Simulation summary

amorphous InGaZnO4 (cooled at 3 K/ps), O atom (bonded to 1 In, 1 Ga and 2 Zn; 3.71 Å from the defect) at interstitial H (charge -1; as H on metal; nearest metals Zn at 1.7 Å, In at 2.0 Å, Ga at 2.4 Å, Zn at 3.0 Å and Ga at 3.1 Å) by HSE06 on r²SCAN geometries (remark: such values missed their lab check; a learned potential made the glass; usually not the lowest form at this charge) -> electric quadrupole coupling constant C_Q of the O-17 nucleus -4.14 MHz